Task: estimate the HSE06 on r2SCAN+rVV10 geometries result for Y-doped rocksalt AlN with 25% of the cation sites substituted (fully relaxed, single Al₃₆Y₁₂N₄₈ SQS) (remark: the same calculation in r2SCAN+rVV10 missed its lab check).
Answer: energy relative to the wurtzite phase 159.2 meV per formula unit

Q: What does DFT-r2SCAN give for layered hexagonal (held flat) AlN with In on 12.5% of the cation sites and Gd on 12.5% of the cation sites (stress-free, one quasi-random Al36In6Gd6N48 cell) (remark: not checked against measurements)?
A: The energy relative to the wurtzite phase is 282.1 meV per formula unit.

Q: What does r2SCAN+rVV10 give for rock salt AlN with In on 8.33% of the cation sites and Y on 8.33% of the cation sites (stress-free, one quasi-random Al40In4Y4N48 cell) (remark: this method missed its lab check)?
A: The energy relative to the wurtzite phase is 403.3 meV per formula unit.

Q: What does r2SCAN+rVV10 give for zincblende AlN with 8.33% Y cation substitution (fully relaxed, single Al₄₄Y₄N₄₈ SQS) (remark: not checked against measurements)?
A: The energy relative to the wurtzite phase is 33.2 meV per formula unit.